Computed values

compound, space group, method, result
KTl2BiBr6, R3, r2SCAN+rVV10, absolute value of eQV_zz/h at the bismuth nucleus 4.25 MHz; highest nuclear quadrupole resonance frequency of bismuth 0.708 MHz
RbCuMnCl5, C2/c, r2SCAN+U+rVV10, absolute value of eQV_zz/h at the copper nucleus 78.1 MHz; highest nuclear quadrupole resonance frequency of copper 39.1 MHz; main component Vzz of the EFG tensor at Mn -3.22 ×10²¹ V/m²; EFG asymmetry (Mn) 0.75; absolute value of eQV_zz/h at the manganese nucleus 25.7 MHz; highest nuclear quadrupole resonance frequency of manganese 7.07 MHz
BiAlSCl4, I-4, r2SCAN+rVV10, absolute value of eQV_zz/h at the aluminum nucleus 4.16 MHz; highest nuclear quadrupole resonance frequency of aluminum 1.10 MHz; main component Vzz of the EFG tensor at S -3.52 ×10²¹ V/m²; EFG asymmetry (S) 0.95; absolute value of eQV_zz/h at the sulfur nucleus 5.90 MHz; highest nuclear quadrupole resonance frequency of sulfur 3.36 MHz
La3Pt6Zn2, Im-3m, r2SCAN, absolute value of eQV_zz/h at the zinc nucleus 32.6 MHz; highest nuclear quadrupole resonance frequency of zinc 9.79 MHz
NaCo2CrF8, Cmmm, r2SCAN+U, absolute value of eQV_zz/h at the cobalt nucleus 97.5 MHz; highest nuclear quadrupole resonance frequency of cobalt 20.8 MHz; main component Vzz of the EFG tensor at Cr 2.83 ×10²¹ V/m²; EFG asymmetry (Cr) 0.19; absolute value of eQV_zz/h at the chromium nucleus 10.3 MHz; highest nuclear quadrupole resonance frequency of chromium 5.17 MHz
LaRuIn2, Cmcm, r2SCAN, absolute value of eQV_zz/h at the ruthenium nucleus 168 MHz; highest nuclear quadrupole resonance frequency of ruthenium 50.0 MHz; main component Vzz of the EFG tensor at In 5.09 ×10²¹ V/m²; EFG asymmetry (In) 0.39; absolute value of eQV_zz/h at the indium nucleus 95.0 MHz; highest nuclear quadrupole resonance frequency of indium 15.6 MHz
Sr3PdIn3Sn2, P-62m, r2SCAN, absolute value of eQV_zz/h at the palladium nucleus 18.6 MHz; highest nuclear quadrupole resonance frequency of palladium 5.57 MHz; main component Vzz of the EFG tensor at In -8.59 ×10²¹ V/m²; EFG asymmetry (In) 0.02; absolute value of eQV_zz/h at the indium nucleus 160 MHz; highest nuclear quadrupole resonance frequency of indium 26.7 MHz
Cs2HgZn2Cl6, P-1, r2SCAN+rVV10, absolute value of eQV_zz/h at the zinc nucleus 16.6 MHz; highest nuclear quadrupole resonance frequency of zinc 4.55 MHz